DFT results

Within PBEsol, the (100) surface of HfTiBi (Pnma) (10.9 Å film) is found to have a work function of 3.34 eV. Within PBEsol, a Hf dopant on a Ta site in M'-TaGdO4 (25% Hf-doped) is found to have a total spin moment per cell of 27 Bohr magnetons and a largest local spin magnetic moment μ_spin of 6.859 Bohr magnetons.